formula	space group	case	method	lowest optical phonon at the zone centre (negative if imaginary) [cm⁻¹]
CoPt₃	C2/m, monoclinic	biaxially strained by +3.6% in the (001) plane	MEAM (force field)	103.4